Computed values

Q: What does rev-vdW-DF2 give for the (110) surface of ZrTiPdIn (P4mm) (6.4 Å film)?
A: The DOS near EF (about ±0.2 eV) is 0.880 states/eV per atom.